Calculated properties

## tetragonal Nb<sub>2</sub>MnCo<sub>5</sub>B<sub>2</sub> in P4/mbm
r2SCAN meta-GGA results
total magnetic moment per atom: 0.79 μ_B/atom

## triclinic CoVO<sub>3</sub> in P-1
r2SCAN+U results
OER overpotential: 0.68 V
reaction free energy of the OH* → O* step: 1.91 eV
OH adsorption free energy: 0.41 eV
absolute difference between 1.6 eV and the free energy change of the OH-to-O step: 0.31 eV

## trigonal Zr<sub>3</sub>TlC<sub>2</sub>Sb in P3m1
r2SCAN meta-GGA results
V/N: 18.2 Å³/atom

## Au2Ta12N11 in P63/mmc
r2SCAN meta-GGA results
γ (most stable face and termination, N-rich limit): 0.68 J/m2
electron work function for the energetically most favorable surface orientation and termination in the nitrogen-rich limit: 4.69 eV

## trigonal Mg<sub>2</sub>P<sub>7</sub>Br(0001) surface in P-31m
r2SCAN meta-GGA results
surface formation energy: 0.01 J/m2

## trigonal MgZnGe<sub>2</sub>Te<sub>5</sub> in P3m1
r2SCAN+rVV10 results
V/N: 27.9 Å³/atom

## tetragonal V<sub>2</sub>Re(110) surface in I4/mmm
DFT-LDA results
work function: 5.00 eV

## double perovskite Ba2MgUO6
r2SCAN meta-GGA results
rigidity modulus: 62 GPa
modulus of elasticity in tension: 158 GPa

## orthorhombic Cu<sub>2</sub>SnTe<sub>3</sub>(101) surface in Imm2
r2SCAN+rVV10 results
surface formation energy: 0.42 J/m2

## cubic FeNiSb<sub>6</sub> in Pn-3
r2SCAN meta-GGA results
bulk modulus B: 89 GPa

## monoclinic SiSeS in P2<sub>1</sub>/c
HSE06 hybrid DFT results
computed band-gap energy: 3.51 eV

## epsilon-Ti2N in P42/mnm, (110) surface
r2SCAN meta-GGA results
r2SCAN-calculated hydrogen adsorption energy ΔE_H: -1.30 eV

## orthorhombic LiTaO<sub>3</sub> (lithium metatantalate) in Pnma, (021) face
r2SCAN meta-GGA results
surface formation energy: 0.81 J/m2

## monoclinic CaMg<sub>9</sub>Si<sub>10</sub>As<sub>20</sub> in C2
HSE06 hybrid DFT results
computed band-gap energy: 1.78 eV

## Mg2Al2S5 in P-3m1
r2SCAN+rVV10 results
rigidity modulus: 27 GPa
modulus of elasticity in tension: 67 GPa

## tetragonal Be<sub>4</sub>GeN<sub>4</sub>(104) surface in P4<sub>2</sub>/nmc
r2SCAN meta-GGA results
surface formation energy: 2.06 J/m2

## Ca11Sb12O41 in P3m1
HSE06 hybrid DFT results
crystallographic density D<sub>x</sub>: 5.13 g/cm3
E<sub>compound</sub> − E<sub>competing</sub> phases: 76 meV/atom

## LuRu2P2 in I4/mmm
r2SCAN meta-GGA results
rigidity modulus: 109 GPa
modulus of elasticity in tension: 273 GPa

## orthorhombic WReCo<sub>2</sub>B<sub>2</sub> in Pmn2<sub>1</sub>
r2SCAN meta-GGA results
total magnetic moment per atom: 0.00 μ_B/atom

## orthorhombic Bi<sub>4</sub>Sc<sub>4</sub>TiSn<sub>3</sub>O<sub>24</sub> in Cmm2
HSE06 hybrid DFT results
computed band-gap energy: 2.44 eV

## BGO (BGO)
DFT (PBEsol) results
bulk modulus B: 56 GPa

## orthorhombic Na<sub>2</sub>SrTeI<sub>2</sub> in Ibam
r2SCAN+rVV10 results
CB to CB+1 separation ΔE at the CBM k-point: 0.08 eV
minimum energy spacing between the highest and second-highest valence bands near the band edge: 0.03 eV
minimum eigenvalue of the hole effective-mass tensor: 0.37 m₀
depth of the highest opposite-spin valence state below the valence band maximum: 0.00 eV
vertical energy spacing from the valence band edge to the next band below: 0.27 eV

## tetragonal Mg<sub>2</sub>AgIn in P4/mmm
r2SCAN meta-GGA results
V/N: 20.3 Å³/atom

## LiRhAl2 in Cmme
r2SCAN meta-GGA results
computed band-gap energy: 0.00 eV

## Ta6NbPdSe in P4/nmm
a learned potential, on a structure that the potential relaxed and DFT didn't results
volume of the MLFF-optimized structure without DFT optimization: 17.83 Å³/atom
MLFF formation energy E<sub>form</sub> of the MLFF-optimised structure without DFT re-optimisation: -0.273 eV atom⁻¹
MLP-predicted formation energy with respect to competing phases for a structure relaxed by the MLP only, without DFT: 29 meV/atom

## orthorhombic LiTlCu<sub>2</sub>Cd<sub>2</sub>In<sub>2</sub>S<sub>8</sub> in Pmm2
r2SCAN+rVV10 results
rigidity modulus: 20 GPa
modulus of elasticity in tension: 53 GPa

## hexagonal YNi<sub>4</sub>In(10-10) surface in P6<sub>3</sub>mc
RPBE results
DFT-RPBE adsorption energy E<sub>ads</sub> of N: -0.26 eV

## monoclinic Mn<sub>3</sub>Ga<sub>4</sub>(001) surface in C2/m
r2SCAN meta-GGA results
work function: 4.90 eV

## cubic Cd<sub>4</sub>Se<sub>3</sub>S in P-43m
r2SCAN meta-GGA results
bulk modulus B: 54 GPa

## trigonal Ag<sub>2</sub>Al<sub>3</sub>C in P-3m1
r2SCAN meta-GGA results
E<sub>f</sub>: 0.00 eV atom⁻¹

## rhombohedral Mg<sub>2</sub>SnI<sub>6</sub> in R3m
r2SCAN+rVV10 results
rigidity modulus: 9 GPa
modulus of elasticity in tension: 23 GPa

## Hf4TlPbB6 in P3m1
r2SCAN meta-GGA results
crystallographic density D<sub>x</sub>: 12.11 g/cm3
atomisation energy per atom: 6.40 eV atom⁻¹
D(E<sub>F</sub>): 0.215 per eV per atom